Computed values

Compound, Symmetry, Method, Lowest optical phonon at the zone centre (negative if imaginary) [cm⁻¹]
cubic Y₂AuCd, "Fm3̄m, cubic", DFT-PBEsol, 47.29